Simulation summary

r²SCAN gives CuSc$_{2}$SbO$_{6}$ (R3) a gap slope with pressure of 14.1 meV/GPa, a calculated gap slope with log volume of -1.92 eV, a calculated least direct gap slope with log volume of -1.99 eV and a hydrostatic bulk modulus of 137 GPa.
r²SCAN gives Ti<sub>3</sub>HfSr<sub>4</sub>O<sub>12</sub> (Cmmm, #65) a gap slope with pressure of 13.3 meV/GPa, a calculated gap slope with log volume of -2.43 eV and a hydrostatic bulk modulus of 183 GPa.
r²SCAN+rVV10 gives Au<sub>2</sub>BaSiSeS<sub>3</sub> (P1, #1) a gap slope with pressure of -140 meV/GPa, a calculated gap slope with log volume of 4.92 eV, a calculated least direct gap slope with log volume of 5.62 eV and a hydrostatic bulk modulus of 35.0 GPa.
r²SCAN+rVV10 predicts that FrAcS2 (R-3m) has a gap slope with pressure of -34.1 meV/GPa, a calculated gap slope with log volume of 1.32 eV, a calculated least direct gap slope with log volume of 1.85 eV and a hydrostatic bulk modulus of 38.5 GPa.
r²SCAN+rVV10 gives C<sub>5</sub>H<sub>4</sub>Br<sub>2</sub>CuN (P2<sub>1</sub>/c, #14) a gap slope with pressure of 38.7 meV/GPa, a calculated gap slope with log volume of -0.61 eV, a calculated least direct gap slope with log volume of 0.52 eV and a hydrostatic bulk modulus of 15.8 GPa.
r²SCAN gives MgSnF4 (P-1) a gap slope with pressure of -75.7 meV/GPa, a calculated gap slope with log volume of 2.71 eV, a calculated least direct gap slope with log volume of 4.15 eV and a hydrostatic bulk modulus of 35.8 GPa.
r²SCAN predicts that La2ScCrSe6 (P21/c) has a gap slope with pressure of -0.4 meV/GPa, a calculated gap slope with log volume of 0.03 eV, a calculated least direct gap slope with log volume of 0.03 eV, a log moment slope with log volume of 0.39 and a hydrostatic bulk modulus of 67.2 GPa.
r²SCAN gives zinc blende MgS a gap slope with pressure of 88.8 meV/GPa, a calculated gap slope with log volume of -5.32 eV, a calculated least direct gap slope with log volume of -5.32 eV and a hydrostatic bulk modulus of 59.8 GPa. Measurements on MgS (Fm-3m) find a bulk modulus of 78.9 GPa.